Calculated properties

(101)-oriented α-cristobalite SiO₂ with surface concentrations of 2.4 × 10¹⁴ OSi(CH3)3/cm² and 2.4 × 10¹⁴ OH/cm², Si atom (bonded to 2 F, and to O of the surface) of intact adsorbed SiF2, coverage 0.61 per nm² / r2SCAN ΔSCF on r2SCAN+rVV10 geometries (remark: not checked against measurements; one of several forms of this termination; at best metastable, as a reacted form is lower) / Si 2p3/2 chemical shift referenced to the silicon atom bonded to 2 F in the free SiF₂ molecule: -2.73 eV / initial-state component of the Si 2p3/2 binding energy shift with respect to Si coordinated by 2 F atoms in gaseous SiF₂: -1.10 eV / electronic relaxation part of the silicon 2p3/2 XPS shift, referenced to Si attached to 2 F in SiF₂ vapour: -1.63 eV